compound, symmetry, case, functional, remark, result
hcp ruthenium metal (0001) surface, -, 6.4 Å film, DFT-PBE, -, mean density of states in a window of roughly ±0.2 eV centred on EF 0.955 states/eV per atom
WHfSe4, "Cm, #8", "nanosheet, 2 layers", r2SCAN+D3(BJ), -, mean density of states in a window of roughly ±0.2 eV centred on EF 0.460 states/eV per atom
TiVFe2, P4/mmm, -, DFT-PBE, -, mean density of states in a window of roughly ±0.2 eV centred on EF 0.868 states/eV per atom; ⟨vF⟩ 2.762 10⁵ m/s; DOS spin polarization near EF 61.85 %; largest single-site spin moment (m_max) 0.788 Bohr magnetons
NbB2 (niobium diboride), -, "(11-20) thin film, about 9 Å thick, with Hf for the outermost Nb", optB86b-vdW, -, mean density of states in a window of roughly ±0.2 eV centred on EF 0.141 states/eV per atom
ScAg2, "I4/mmm, #139", -, vdW-DF-cx, -, mean density of states in a window of roughly ±0.2 eV centred on EF 0.420 states/eV per atom; ⟨vF⟩ 5.026 10⁵ m/s
Au2AgSn (010) surface, "Cmcm, #63", 10.2 Å film, DFT-PBEsol, doubtful, mean density of states in a window of roughly ±0.2 eV centred on EF 0.374 states/eV per atom
PtIn2, Fm-3m, "(111) surface, 7.3 Å film", DFT-PBEsol, doubtful, mean density of states in a window of roughly ±0.2 eV centred on EF 0.567 states/eV per atom
Li3InGa (11-20) surface, "R3m, #160", 6.8 Å film, DFT-PBEsol, -, mean density of states in a window of roughly ±0.2 eV centred on EF 0.439 states/eV per atom
gamma-TiCu (001) surface, -, 11.7 Å film, DFT-PBEsol, -, mean density of states in a window of roughly ±0.2 eV centred on EF 1.091 states/eV per atom
VCo3 (100) surface, "I4/mmm, #139", 5.2 Å film, DFT-PBEsol, doubtful, mean density of states in a window of roughly ±0.2 eV centred on EF 1.571 states/eV per atom; DOS spin polarization near EF -40.29 %; largest single-site spin moment (m_max) 1.540 Bohr magnetons
Hf2TaNbC4 (010) surface, "C2/m, #12", 6.4 Å film, DFT-PBE, -, mean density of states in a window of roughly ±0.2 eV centred on EF 0.416 states/eV per atom
NbVC (11-20) surface, "P3m1, #156", 4.5 Å film, WC, -, mean density of states in a window of roughly ±0.2 eV centred on EF 0.871 states/eV per atom